Computed values

[GGA-PBEsol] SrAu2Cu (R-3m), (10-10) surface, 3.8 Å film (remark: doubtful): density of states within about 0.2 eV of the Fermi energy = 0.545 states/eV per atom
[r2SCAN+SOC] Ta3Cu2Al3 (11-20) (P3m1, #156), slab thickness = 10.9 Å: density of states within about 0.2 eV of the Fermi energy = 0.487 states/eV per atom